PBE gives AsNbO4 (Cmmm) a mh* (harmonic average over directions) of 1.510 mₑ.
r2SCAN gives GeSi2N4 (Pm) a mh* (harmonic average over directions) of 1.154 mₑ.